Simulation summary

Q: What does RPBE on rescaled r2SCAN geometries give for a free-standing 3.08 nm thick (100) film of Ag [Fm-3m] (15 atomic layers)?
A: The DOS at E$_F$ is 0.282 states/(eV atom).

Q: What does r2SCAN give for interstitial O in amorphous In-Zn oxide (In:Zn = 1:3) (charge 0, as a peroxide ion, with O bonded to Zn at 1.94 Å, In at 2.17 Å, and O bonded to Zn at 1.98 Å, In at 2.24 Å, In at 2.63 Å) (remark: a learned potential made the glass)?
A: The distance between the two bonded oxygen atoms is 1.488 angstrom, the highest defect-mode frequency in the harmonic, fixed-host approximation is 862 cm^-1 and the average Bader charge of those O atoms is -0.71 e.

Q: What does scalar-relativistic Hartree-Fock give for a free pair of neutral beryllium and neon atoms (collision: head-on, energy: CM frame, electronic state: lowest found) (remark: not checked against measurements)?
A: The r$_{min}$ at 1 eV is 1.891 angstrom, the r$_{min}$ at 3 eV is 1.296 angstrom, the r$_{min}$ at 10 eV is 0.988 angstrom, the r$_{min}$ at 30 eV is 0.779 angstrom, the r$_{min}$ at 100 eV is 0.567 angstrom and the r$_{min}$ at 300 eV is 0.3634 angstrom.

Q: What does r2SCAN give for a Ga atom (with a share of the trapped electrons; neighbours O at 1.89, 1.90 and 1.91 Å; nearest metal Zn at 2.49 Å; 3.44 Å from the defect) at interstitial H (charge -1; as a hydroxyl; nearest metals In at 2.5 Å, Zn at 2.6 Å, In at 2.8 Å, Zn at 2.8 Å and Zn at 2.8 Å) in reduced-density amorphous InGaZnO$_4$ (ρ = 4.75 g cm⁻³) (remark: not checked against measurements; a learned potential made the glass; metals trap two of the electrons, and in HSE06 such forms are almost never as stable as charge +1; includes a lasting rearrangement of the glass; without the cell's charged background, about 0.2 eV higher per unit of positive charge; with the core hole its sign may differ)?
A: The initial-state contribution to the Ga 1s binding energy shift from the average over Ga atoms in the defect-free film is -0.49 eV and the initial-state ΔBE(Ga 1s) vs. the same atom without the defect is -0.86 eV.

Q: What does LDA give for Ca/Si co-substituted wurtzite GaN with cation-site fractions of 8.33% Ca and 8.33% Si ((0001)-oriented film at +2% biaxial strain, single Ga$_{40}$Ca$_4$Si$_4$N$_{48}$ special quasirandom structure) (remark: not checked against measurements)?
A: The static relative permittivity ε$_r$ normal to c at constant strain is 11.05 and the ε$_{zz}$ (static, z ∥ c) at constant strain is 11.50.

Q: What does r2SCAN-D4//ωB97X-D3(BJ) give for the gas-phase dissociative ionization e⁻ + GaMe3(OMe2) → GaMe2(OMe2)⁺ + CH3 + 2 e⁻ (remark: not checked against measurements)?
A: The E$_{th}$ (thermochemical, 0 K) is 8.02 eV.

Q: What does r2SCAN give for F at the coherent interface of W(001) with TiN(001) (most compressed W site, solute density 1/0.80 nm⁻², coincidence cell 1:1, twist 0°, ε(TiN) = 5.9%, 5.9%) (remark: not checked against measurements; an idealized interface, with no sites tried inside the TiN; a lower, rearranged form isn't counted)?
A: The dopant or impurity segregation energy, bulk W substitutional site as zero (negative if trapped) is -0.62 eV.

Task: estimate the DD-PBE0 on r2SCAN geometries result for interstitial Cu in amorphous HfAl$_2$O$_5$ (Fermi energy at midgap) (remark: not checked against measurements; a learned potential made the glass).
Answer: energetically favored charge state 1 e

Task: estimate the ωB97M-V//ωB97X-D3(BJ) result for the gas-phase dissociation C5F12⁻ (much stretched) → CF3CF2CFCF2CF3⁻ + F (parent molecule: perfluoropentane) (remark: not checked against measurements).
Answer: fragmentation energy at 0 K 2.23 eV

Task: estimate the B2GP-PLYP-D3(BJ)//ωB97X-D3(BJ) result for the gas-phase dissociation RuMeCl → RuCl + CH3 (remark: not checked against measurements; a ground state's spin is unsure).
Answer: bond dissociation energy at 0 K 2.16 eV

Task: estimate the PBEsol result for cerium-doped HfO$_2$ in the polar Pca2_1 phase, Ce on 6.25% of cation sites ((111)-oriented film, ε = +2% (biaxial), one Hf$_{30}$Ce$_2$O$_{64}$ special quasirandom structure, monodomain, x1 along the long cell axis, x3 along P referenced to fluorite) (remark: not checked against measurements).
Answer: d$_{33}$,f along the film normal -1.30 pm/V

Q: What does optB88-vdW//rev-vdW-DF2 give for MoI$_4$(g) + 9 SiH$_2$Cl$_2$(g) → MoSi$_2$(s) + SiI$_4$(g) + 6 SiHCl$_3$(g) + 6 H$_2$(g) (remark: this method missed its lab check, putting depositions too far uphill)?
A: The reaction energy from total electronic energies is -3.01 eV, the reaction free energy at 200 °C with each gas at 1 bar is -4.06 eV, the reaction free energy at 300 °C with each gas at 1 bar is -4.23 eV and the reaction free energy at 400 °C with each gas at 1 bar is -4.42 eV.

Q: What does HISS give for Cl on S's site near the interface of amorphous HfO2 on monolayer MoS2 (1.3 Å into the monolayer MoS2 from interface 1) (remark: one site in one model; a metastable level in HSE06; includes a wider rearrangement of the stack; a broken-symmetry spin state; its depth differs with its charge; the same calculation in HSE06 missed its lab check)?
A: The defect level (-1/-2) above the valence band edge of monolayer MoS$_2$ is 1.38 eV.

Task: estimate the optB88-vdW//r2SCAN+rVV10 result for Mo(CO)6 adsorbed on a full inhibitor layer of HCOOH (bound by HCOOH + OH* → CHO2* + H2O; 4.1 per nm²) on amorphous SiO$_2$ with 4.1 OH/nm² (lateral cell area: 1.45 nm²) (remark: not checked against measurements; one patch of a glass that a learned potential made; the slab has a lower form).
Answer: molecular ΔE$_{ads}$ (negative for binding) -0.69 eV

Q: What does rev-vdW-DF2 give for the reaction cyclo[C(CH)CCCHCH]* → CHCCHCHCC* on Si-terminated IrSi(011) (axes b < a < c) (remark: not checked against measurements)?
A: The ΔE$_{rxn}$ (species adsorbed separately) is 1.27 eV.

Q: What does r2SCAN+SOC give for orthorhombic LuNiGe$_3$ [Cmmm] (r²SCAN meta-GGA geometry, axes labelled b, a, c from longest to shortest)?
A: The v$_F$ (Fermi-surface average) is 7.70 ×10⁵ m/s.